Simulation summary

TmCd3 in Cmcm was studied in r2SCAN, where its minimum Cd–Cd interatomic distance equals 2.97 Å and its Tm–Cd nearest-neighbor distance equals 3.14 Å.

Within r2SCAN, BaPr₂ZnS₅ (barium praseodymium zinc sulfide) in I4/mcm, tetragonal is found to have a Zn NQCC (absolute value) of 8.59 MHz and a highest zero-field quadrupole resonance frequency of the Zn nuclei of 2.58 MHz.

Within r2SCAN, L21 ScPt₂Sn (remark: elastically unstable) is found to have a second-order elastic constant C11 of 143 GPa, a second-order elastic constant C12 of 158 GPa and a second-order elastic constant C44 of 49.2 GPa.

the Na-Pb compound Na₄Pb in I4/m, tetragonal was studied in r2SCAN, where its density of states at the Fermi level with spin-orbit coupling equals 0.25 per eV per atom.

the Mg-Pd-Zn compound MgPd₃Zn₂ in P4/mmm, tetragonal was studied in r2SCAN, where its B0 equals 136 GPa.

La2S3 in Pnma was studied in r2SCAN, where its r²SCAN bandgap excluding SOC equals 1.15 eV. In experiments on La2S3 (phase not stated), the band gap is 2.77 eV.

Ba₄Y₂Cu₅FeO₁₄ in Cmmm, orthorhombic was studied in r2SCAN+U, where its volume equals 13 Å³ per atom.

Within r2SCAN, the Hf-Pd-Zn compound Hf₄PdZn₃ in P4/mmm, tetragonal is found to have an imaginary dielectric function ε2 (interband only) at 3 eV of 13 and an imaginary dielectric function ε2 (interband only) at 5 eV of 8.7.

Within r2SCAN+rVV10, Sr2ZnSbAs in Cmc21 is found to have an electron effective mass along c of 0.39 m_0, an electron effective mass along the a axis of 0.50 m_0 and an effective mass of electrons along the crystallographic b axis of 4.1 m_0.

the Pd-Zn compound PdZn in C2/m, monoclinic was studied in r2SCAN, where its ρλ along the worst axis equals 13.8 ×10⁻¹⁶ Ω m².

K2AgPu3O12 in C2/m was studied in HSE06, where its calculated band-gap energy equals 2.0 eV.

Within r2SCAN, YAgMo₂O₈ (silver yttrium molybdate) in I-4m2, tetragonal is found to have an average QTAIM atomic volume of Ag of 16.8 Å3, an average QTAIM atomic volume of Y of 12.4 Å3, an average QTAIM atomic volume of Mo of 10.9 Å3 and an average QTAIM atomic volume of O of 15.7 Å3.